Simulation summary

Compound	Case	Theory	Distance from the Sb atom to its nearest neighbour, Zn (charge +1) [Å]	Displacement of the Sb atom from the lattice site (charge +1) [Å]	Distance from the Sb atom to its nearest neighbour, Zn (charge 0) [Å]	Displacement of the Sb atom from the lattice site (charge 0) [Å]
ZnSe	Sb replacing Se	HSE	2.59	0.06	2.53	0.04